r2SCAN meta-GGA run on HfZr2Pt4Sb4 (I-42m) finished: average vibrational frequency of the hafnium atoms = 137 1/cm, average vibrational frequency of the zirconium atoms = 190 1/cm, average vibrational frequency of the platinum atoms = 115 1/cm, average vibrational frequency of the antimony atoms = 142 1/cm
r2SCAN + SOC run on Ca3TeO6 (P21/c), electrons finished: thermopower S with 1e+18 carriers/cm³ at 300 K = -429 μV K⁻¹, thermopower S with 1e+19 carriers/cm³ at 300 K = -239 μV K⁻¹, thermopower S with 1e+20 carriers/cm³ at 300 K = -102 μV K⁻¹, thermopower S with 1e+21 carriers/cm³ at 300 K = -45 μV K⁻¹